Calculated properties

The etch step HBr(g) → Br (on 2 Ru) + H (on 3 Ru) (HBr breaking its H-Br bond) on bare Ru(10-10) surface (0.92 nm² supercell) was studied in r2SCAN+rVV10 (remark: not checked against measurements; its electronic state is in doubt; r2SCAN+rVV10's magnetism here may be an artefact), where its reaction energy (from the separated reactants to the product) equals -2.76 eV.
The etch step *MoF + *F → MoF2(g) (the Mo is an adatom, and takes F from the terrace) on Mo(110) with 3.6×10¹⁴ F/cm² on its terrace (1.12 nm² supercell) was studied in RPBE//r2SCAN+rVV10 (remark: not checked against measurements; the open-shell product is less sure), where its reaction energy (to the separated products) equals 4.14 eV, its desorption energy of the gaseous product equals 3.84 eV and its desorption energy of the gaseous product (from its lowest adsorbed form found) equals 4.28 eV.